DFT results

| Formula | Space group | Method | Mean atomic volume [Å³ per atom] |
|---|---|---|---|
| Ta3Ru4Ge | Im-3m | DFT (PBEsol) | 15.0 |